Relaxed structures from a DFT study of Cu(hfac)(cod) adsorbed on Al/Cu-terminated θ-CuAl2(101)

They can include metastable forms and reference structures, such as a clean host or a free molecule. Learned potentials proposed many of the starting structures, and made any amorphous part.

A slab (Al64C13Cu33F6H13O2, net moment 0.8 μB), relaxed in rev-vdW-DF2 with the first 40 atoms held:
131
Lattice="14.366 0 0 -5.9777 13.0633 0 0 0 25" pbc="T T F"
Al 4.841 0.175 6
Al 9.481 1.808 6
Al -0.245 3.441 6
Al 4.395 5.074 6
Al 9.035 6.707 6
Al -0.691 8.339 6
Al 3.949 9.972 6
Al 8.589 11.605 6
Cu 0.677 1.055 6.348
Cu 5.317 2.688 6.348
Cu 9.958 4.321 6.348
Cu 0.232 5.954 6.348
Cu 4.872 7.587 6.348
Cu 9.512 9.22 6.348
Cu -0.214 10.852 6.348
Cu 4.426 12.485 6.348
Al 12.49 0.901 6.696
Al 2.764 2.534 6.696
Al 7.404 4.167 6.696
Al -2.322 5.8 6.696
Al 2.318 7.433 6.696
Al 6.958 9.066 6.696
Al -2.768 10.699 6.696
Al 1.872 12.332 6.696
Al 7.045 1.556 7.896
Al 11.685 3.189 7.896
Al 1.959 4.822 7.896
Al 6.599 6.455 7.896
Al -3.127 8.088 7.896
Al 1.513 9.721 7.896
Al 6.153 11.353 7.896
Al -3.573 12.986 7.896
Cu 4.492 1.402 8.244
Cu 9.132 3.035 8.244
Cu -0.594 4.668 8.244
Cu 4.046 6.301 8.244
Cu 8.686 7.934 8.244
Cu -1.04 9.567 8.244
Cu 3.6 11.2 8.244
Cu 8.24 12.833 8.244
Al 10.027 0.638 8.592
Al 0.319 2.272 8.582
Al 4.963 3.913 8.594
Al 9.555 5.552 8.6
Al -0.127 7.185 8.574
Al 4.511 8.799 8.615
Al 9.15 10.444 8.588
Al -0.572 12.079 8.584
Al 12.474 0.849 9.747
Al -2.353 5.772 9.732
Al 2.749 2.474 9.765
Al 7.387 4.117 9.795
Al 2.3 7.376 9.761
Al 6.933 9.002 9.79
Al -2.774 10.652 9.762
Al 1.859 12.27 9.769
Cu 3.644 0.086 10.147
Cu -1.448 3.361 10.136
Cu 3.198 4.988 10.147
Cu -1.886 8.268 10.142
Cu 2.753 9.879 10.149
Cu 7.387 11.532 10.128
Cu 8.274 1.723 10.151
Cu 7.834 6.666 10.261
Al 5.739 1.488 10.498
Al 10.36 3.132 10.514
Al 0.648 4.779 10.504
Al 5.302 6.431 10.522
Al 9.933 8.098 10.474
Al 0.203 9.681 10.514
Al 4.834 11.317 10.501
Al -4.885 12.976 10.498
Al 4.878 3.801 11.61
Al 9.574 5.478 11.591
Al -0.177 7.103 11.604
Al 9.085 10.435 11.626
Al 9.966 0.573 11.66
Al 0.242 2.213 11.658
Al 4.508 8.731 11.681
Al -0.651 11.99 11.668
Cu 7.442 0.304 12.041
Cu 12.086 1.965 12.002
Cu 2.349 3.605 12.033
Cu -2.708 6.878 12.018
Cu 1.932 8.498 12.04
Cu 6.544 10.156 11.999
Cu -3.175 11.777 12.035
Cu 7.003 5.147 12.069
Al 12.079 4.494 12.305
Al 2.336 6.109 12.345
Al -2.753 9.379 12.345
Al 6.524 12.646 12.344
Al 2.774 1.216 12.362
Al 7.38 2.77 12.374
Al 1.899 10.992 12.351
Al 7.665 8.005 12.535
O 6.788 6.724 13.557
O 8.809 8.432 13.986
Cu -3.515 7.757 14.135
H 10.253 3.273 14.541
H -0.84 6.071 14.506
H 9.287 5.582 14.77
F 4.463 5.754 14.787
H 12.506 3.066 14.939
C 6.57 6.852 14.875
C 10.701 4.05 15.175
C 8.167 8.671 15.155
C 12.022 3.937 15.397
F 6.181 4.573 15.425
F 7.811 11.015 15.433
C 5.646 5.834 15.466
C -1.111 6.196 15.571
C 7.139 7.867 15.635
H -1.684 8.295 15.65
F -4.517 10.281 15.648
C 9.706 5.056 15.656
C -2.132 7.294 15.721
C 8.547 9.944 15.858
H -0.192 6.584 16.047
H 8.844 4.49 16.055
C -1.421 4.824 16.195
H -0.46 4.296 16.294
C 10.961 7.265 16.25
H 6.763 8.044 16.642
H 10.579 8.238 16.573
C 10.122 6.091 16.71
F 5.354 6.099 16.76
H 9.194 6.513 17.122
H -1.788 4.966 17.222
F 8.357 9.854 17.202
H 10.613 5.579 17.554

A slab (Al64C13Cu33F6H13O2, net moment 0.8 μB), relaxed in rev-vdW-DF2 with the first 40 atoms held:
131
Lattice="14.366 0 0 -5.9777 13.0633 0 0 0 25" pbc="T T F"
Al 4.841 0.175 6
Al 9.481 1.808 6
Al -0.245 3.441 6
Al 4.395 5.074 6
Al 9.035 6.707 6
Al -0.691 8.339 6
Al 3.949 9.972 6
Al 8.589 11.605 6
Cu 0.677 1.055 6.348
Cu 5.317 2.688 6.348
Cu 9.958 4.321 6.348
Cu 0.232 5.954 6.348
Cu 4.872 7.587 6.348
Cu 9.512 9.22 6.348
Cu -0.214 10.852 6.348
Cu 4.426 12.485 6.348
Al 12.49 0.901 6.696
Al 2.764 2.534 6.696
Al 7.404 4.167 6.696
Al -2.322 5.8 6.696
Al 2.318 7.433 6.696
Al 6.958 9.066 6.696
Al -2.768 10.699 6.696
Al 1.872 12.332 6.696
Al 7.045 1.556 7.896
Al 11.685 3.189 7.896
Al 1.959 4.822 7.896
Al 6.599 6.455 7.896
Al -3.127 8.088 7.896
Al 1.513 9.721 7.896
Al 6.153 11.353 7.896
Al -3.573 12.986 7.896
Cu 4.492 1.402 8.244
Cu 9.132 3.035 8.244
Cu -0.594 4.668 8.244
Cu 4.046 6.301 8.244
Cu 8.686 7.934 8.244
Cu -1.04 9.567 8.244
Cu 3.6 11.2 8.244
Cu 8.24 12.833 8.244
Al 10.026 0.638 8.592
Al 0.319 2.272 8.582
Al 4.962 3.913 8.594
Al 9.554 5.552 8.6
Al -0.128 7.185 8.574
Al 4.511 8.799 8.615
Al 9.151 10.444 8.588
Al -0.573 12.078 8.583
Al 12.473 0.848 9.745
Al -2.353 5.773 9.73
Al 2.749 2.473 9.765
Al 7.386 4.116 9.794
Al 2.299 7.375 9.76
Al 6.933 9.003 9.789
Al -2.773 10.651 9.764
Al 1.858 12.269 9.768
Cu 3.643 0.084 10.148
Cu -1.449 3.361 10.136
Cu 3.197 4.987 10.147
Cu -1.887 8.268 10.144
Cu 2.752 9.879 10.149
Cu 7.386 11.532 10.127
Cu 8.273 1.722 10.15
Cu 7.832 6.666 10.262
Al 5.738 1.485 10.497
Al 10.358 3.132 10.514
Al 0.647 4.779 10.503
Al 5.3 6.43 10.52
Al 9.931 8.097 10.474
Al 0.202 9.68 10.514
Al 4.833 11.318 10.5
Al -4.885 12.972 10.498
Al 4.876 3.798 11.607
Al 9.572 5.478 11.592
Al -0.178 7.102 11.606
Al 9.081 10.433 11.627
Al 9.965 0.572 11.659
Al 0.242 2.211 11.655
Al 4.506 8.73 11.679
Al -0.651 11.989 11.668
Cu 7.442 0.303 12.041
Cu 12.086 1.963 11.998
Cu 2.348 3.603 12.033
Cu -2.709 6.876 12.018
Cu 1.931 8.496 12.04
Cu 6.539 10.157 11.998
Cu -3.176 11.774 12.036
Cu 7.001 5.144 12.067
Al 12.078 4.492 12.302
Al 2.333 6.108 12.345
Al 6.522 12.645 12.344
Al 2.773 1.214 12.362
Al 7.377 2.769 12.372
Al -2.766 9.372 12.353
Al 1.898 10.991 12.351
Al 7.638 7.998 12.533
O 6.756 6.721 13.555
O 8.783 8.421 13.983
Cu 10.82 7.733 14.13
H 10.228 3.227 14.492
H -0.877 6.045 14.518
H 9.255 5.536 14.722
F 4.41 5.794 14.806
H 12.476 3.026 14.917
C 6.541 6.847 14.874
C 10.665 4.003 15.135
C 8.143 8.66 15.154
C 11.985 3.894 15.373
F 6.116 4.565 15.385
F 7.812 11.009 15.428
C 5.609 5.835 15.462
C 9.661 5.002 15.609
C -1.159 6.158 15.581
C 7.113 7.86 15.634
C -2.186 7.25 15.731
H -1.742 8.254 15.679
F -4.526 10.251 15.658
C 8.532 9.929 15.859
H 8.793 4.431 15.988
H -0.247 6.543 16.071
C -1.471 4.778 16.188
C 10.9 7.21 16.243
H -0.509 4.254 16.293
H 6.739 8.037 16.641
H 10.509 8.178 16.573
C 10.059 6.029 16.679
F 5.347 6.08 16.767
H 9.123 6.443 17.082
H -1.851 4.91 17.212
F 8.332 9.841 17.201
H 10.54 5.509 17.524

A slab (Al64C13Cu33F6H13O2), relaxed in rev-vdW-DF2 with the first 40 atoms held:
131
Lattice="14.366 0 0 -5.9777 13.0633 0 0 0 25" pbc="T T F"
Al 4.841 0.175 6
Al 9.481 1.808 6
Al -0.245 3.441 6
Al 4.395 5.074 6
Al 9.035 6.707 6
Al -0.691 8.339 6
Al 3.949 9.972 6
Al 8.589 11.605 6
Cu 0.677 1.055 6.348
Cu 5.317 2.688 6.348
Cu 9.958 4.321 6.348
Cu 0.232 5.954 6.348
Cu 4.872 7.587 6.348
Cu 9.512 9.22 6.348
Cu -0.214 10.852 6.348
Cu 4.426 12.485 6.348
Al 12.49 0.901 6.696
Al 2.764 2.534 6.696
Al 7.404 4.167 6.696
Al -2.322 5.8 6.696
Al 2.318 7.433 6.696
Al 6.958 9.066 6.696
Al -2.768 10.699 6.696
Al 1.872 12.332 6.696
Al 7.045 1.556 7.896
Al 11.685 3.189 7.896
Al 1.959 4.822 7.896
Al 6.599 6.455 7.896
Al -3.127 8.088 7.896
Al 1.513 9.721 7.896
Al 6.153 11.353 7.896
Al -3.573 12.986 7.896
Cu 4.492 1.402 8.244
Cu 9.132 3.035 8.244
Cu -0.594 4.668 8.244
Cu 4.046 6.301 8.244
Cu 8.686 7.934 8.244
Cu -1.04 9.567 8.244
Cu 3.6 11.2 8.244
Cu 8.24 12.833 8.244
Al 10.025 0.664 8.575
Al 0.307 2.28 8.581
Al 4.927 3.905 8.592
Al 9.599 5.56 8.573
Al -0.169 7.178 8.585
Al 4.476 8.812 8.586
Al 9.144 10.446 8.579
Al -0.551 12.063 8.635
Al 12.461 0.886 9.721
Al 7.381 4.169 9.668
Al 2.286 7.348 9.715
Al 6.934 9.018 9.726
Al 2.742 2.477 9.767
Al -2.352 5.746 9.767
Al -2.792 10.641 9.774
Al 1.889 12.38 9.789
Cu 3.624 0.085 10.135
Cu 3.181 4.989 10.145
Cu 7.823 6.648 10.13
Cu 7.366 11.523 10.121
Cu 8.306 1.724 10.235
Cu -1.456 3.367 10.166
Cu -1.923 8.254 10.151
Cu 2.724 9.912 10.17
Al 5.705 1.541 10.5
Al 0.64 4.789 10.499
Al 5.254 6.45 10.489
Al 9.9 8.064 10.508
Al 0.156 9.651 10.51
Al -4.897 12.941 10.503
Al 10.363 3.117 10.553
Al 4.746 11.434 10.57
Al 0.285 2.218 11.591
Al 9.484 5.475 11.637
Al 4.429 8.765 11.611
Al -0.687 12.007 11.64
Al 4.874 3.884 11.68
Al -0.258 7.072 11.665
Al 9.05 10.379 11.653
Al 9.962 0.635 11.928
Cu 1.874 8.404 11.928
Cu 2.363 3.592 12.043
Cu 6.942 5.322 11.99
Cu -2.783 6.891 12.046
Cu 6.521 10.139 11.969
Cu -3.215 11.772 12.044
Cu 12.135 2.006 12.078
Al 7.464 3.01 12.177
Al 1.885 11.101 12.158
Al 6.652 12.677 12.193
Cu 7.222 0.507 12.264
Al 12.023 4.516 12.344
Al 6.949 7.78 12.343
Al 2.794 1.203 12.353
Al 2.292 6.061 12.373
Al -2.789 9.384 12.368
O 9.573 0.503 13.695
O 2.45 10.693 13.789
C 8.212 0.61 14.15
Cu 11.711 0.64 14.228
F 8.551 3.005 14.193
H -1.094 2.693 14.692
H 7.149 11.275 14.66
H 0.506 0.943 14.777
C 8.066 1.904 14.919
C 1.923 11.273 14.88
C 1.77 12.601 15.066
F 6.787 2.193 15.24
H 4.858 11.372 15.214
C 13.082 1.885 15.406
F 0.522 9.426 15.377
C 6.86 11.965 15.459
C -0.095 1.011 15.7
H 11.177 2.701 15.778
C 5.537 12.021 15.78
C 1.461 10.263 15.901
H 1.242 12.908 15.97
C 11.873 1.902 16.055
F 8.777 1.957 16.082
H -5.468 12.041 16.077
C 7.983 12.642 16.201
F 2.493 9.475 16.315
H 0.554 1.52 16.438
H 3.854 12.867 16.746
C 4.927 12.75 16.949
F 0.922 10.832 17.006
C 11.514 1.075 17.269
H 7.763 12.654 17.277
H 4.994 12.109 17.848
H 12.402 0.964 17.907
H 10.778 1.635 17.864

A slab (Al64C13Cu33F6H13O2), relaxed in rev-vdW-DF2 with the first 40 atoms held:
131
Lattice="14.366 0 0 -5.9777 13.0633 0 0 0 25" pbc="T T F"
Al 4.841 0.175 6
Al 9.481 1.808 6
Al -0.245 3.441 6
Al 4.395 5.074 6
Al 9.035 6.707 6
Al -0.691 8.339 6
Al 3.949 9.972 6
Al 8.589 11.605 6
Cu 0.677 1.055 6.348
Cu 5.317 2.688 6.348
Cu 9.958 4.321 6.348
Cu 0.232 5.954 6.348
Cu 4.872 7.587 6.348
Cu 9.512 9.22 6.348
Cu -0.214 10.852 6.348
Cu 4.426 12.485 6.348
Al 12.49 0.901 6.696
Al 2.764 2.534 6.696
Al 7.404 4.167 6.696
Al -2.322 5.8 6.696
Al 2.318 7.433 6.696
Al 6.958 9.066 6.696
Al -2.768 10.699 6.696
Al 1.872 12.332 6.696
Al 7.045 1.556 7.896
Al 11.685 3.189 7.896
Al 1.959 4.822 7.896
Al 6.599 6.455 7.896
Al -3.127 8.088 7.896
Al 1.513 9.721 7.896
Al 6.153 11.353 7.896
Al -3.573 12.986 7.896
Cu 4.492 1.402 8.244
Cu 9.132 3.035 8.244
Cu -0.594 4.668 8.244
Cu 4.046 6.301 8.244
Cu 8.686 7.934 8.244
Cu -1.04 9.567 8.244
Cu 3.6 11.2 8.244
Cu 8.24 12.833 8.244
Al 10.019 0.63 8.604
Al 0.328 2.284 8.594
Al 4.956 3.909 8.586
Al 9.587 5.544 8.592
Al -0.127 7.169 8.588
Al 4.498 8.812 8.583
Al 9.14 10.45 8.594
Al -0.582 12.079 8.58
Al 12.444 0.882 9.71
Al 6.943 9.003 9.716
Al 2.762 2.48 9.779
Al 7.388 4.108 9.77
Al -2.336 5.752 9.76
Al 2.305 7.375 9.775
Al -2.788 10.658 9.774
Al 1.849 12.271 9.766
Cu -1.446 3.369 10.134
Cu 3.189 4.987 10.143
Cu -1.89 8.255 10.136
Cu 2.751 9.888 10.146
Cu 3.638 0.102 10.156
Cu 8.28 1.72 10.153
Cu 7.829 6.62 10.152
Cu 7.387 11.567 10.21
Al 5.727 1.514 10.521
Al 10.365 3.158 10.508
Al 0.635 4.809 10.497
Al 5.276 6.41 10.517
Al 9.936 8.016 10.498
Al 0.207 9.664 10.505
Al 4.844 11.353 10.547
Al -4.876 12.973 10.469
Al 4.436 8.738 11.642
Al 9.126 10.349 11.572
Al -0.624 11.987 11.59
Al 10.036 0.58 11.676
Al 0.208 2.255 11.68
Al 4.874 3.835 11.656
Al 9.52 5.475 11.664
Al -0.208 7.114 11.669
Cu 6.568 10.078 11.941
Cu 7.46 0.335 12.039
Cu 12.067 2.004 12.015
Cu 2.336 3.61 12.021
Cu 6.987 5.228 12.04
Cu -2.73 6.873 12.037
Cu 1.911 8.5 12.041
Cu -3.164 11.786 12.067
Al 7.425 2.842 12.345
Al -2.73 9.378 12.331
Al 2.68 1.198 12.374
Al 12.06 4.488 12.351
Al 2.31 6.101 12.365
Al 6.964 7.721 12.359
Al 1.897 11.006 12.355
Al 7.114 12.897 12.363
O 7.705 12.345 13.995
H 5.366 0.447 14.179
Cu -3.409 12.857 14.392
F 4.986 11.753 14.583
H 3.437 3.044 14.692
O -4.083 10.992 14.904
H 1.319 2.033 15.048
H -1.226 11.402 15.079
C 7.313 11.737 15.075
C 4.862 0.436 15.153
H 5.548 2.42 15.505
C 9.375 10.396 15.531
C 5.899 12.09 15.538
C 2.163 1.621 15.613
C 3.394 2.486 15.644
F 11.766 0.362 15.74
C -1.47 12.295 15.666
F 8.968 8.038 15.783
C 8.031 10.795 15.777
C 4.746 1.756 15.865
F -3.323 8.711 15.904
C 9.775 9.05 16.186
H 0.902 0.118 16.383
C 1.918 0.528 16.403
H 3.272 3.254 16.431
H 7.506 10.268 16.573
F 5.539 11.468 16.679
H 4.924 1.61 16.94
H -2.501 11.039 17.027
C -2.065 12.047 17.028
C 2.836 0.006 17.487
F 9.661 9.136 17.545
H -1.259 12.022 17.785
H 3.321 0.86 17.98
H -3.758 12.584 18.259
